Calculated properties

| formula | symmetry | system | theory | remark | result | experiment |
|---|---|---|---|---|---|---|
| MgTi2O4 | I4/mmm | - | DFT (PBE) | - | total magnetic moment per atom 0.3 Bohr magnetons per atom | - |
| CuRh | P6_3/mmc, no. 194 | - | r2SCAN+rVV10 | doubtful | total magnetic moment per atom 0.2 Bohr magnetons per atom | - |
| SiZrO4 | I-4m2, no. 119 | under biaxial strain of -3.6% in the (001) plane | DFT (PBE) | - | lowest zone-center optical phonon frequency (negative if imaginary) 168.8 cm-1 | - |
| GST124 (GeSb2Te4) | - | free-standing 2D crystal | hybrid DFT (HSE06) | doubtful: the step to a band edge, which was taken from another method's bands, may not hold here | calculated energy band gap 1.0 eV | - |
| Pt4Co2Fe | R-3m, no. 166 | - | DFT (PBEsol) | - | theoretical density 16.76 g/cc; mean nearest-neighbour distance 2.606 Å; unit-cell parameter a 2.689 Å; length of lattice vector c 45.31 Å; mean distance d_avg of the 12 nearest atoms from the Pt site 2.687 Å | - |
| SnTaTe4 | P2/m, no. 10 | - | PBE+D3(BJ) | - | mean distance d_avg of the 3 nearest atoms from the Te site 2.899 Å | - |
| SnCa2PBr3 | P4/mmm, no. 123 | -0.75% [100] uniaxial strain | DFT (LDA) | - | density of states within about 0.2 eV of the Fermi energy 0.110 states/eV per atom | - |
| InAg | C2/m, no. 12 | under biaxial strain of +1.5% in the (001) plane | DFT (r2SCAN) | - | calculated energy band gap 0.0 eV | - |
| bcc tungsten | - | - | DFT (PBE) | - | bulk modulus K 306 GPa | bulk modulus = 310 GPa (bcc) |
| AlInGa2P4 | P3m1, no. 156 | - | DFT (LDA) | - | cell volume per atom 21 Å³/atom | - |
| AlAg4Sr5 | P4/mmm, no. 123 | - | DFT (PBEsol) | - | density of states within about 0.2 eV of the Fermi energy 0.814 states/eV per atom | - |
| Zn3SSeTe | P3m1 | - | PW91 | - | electron effective mass 0.09 m0 | - |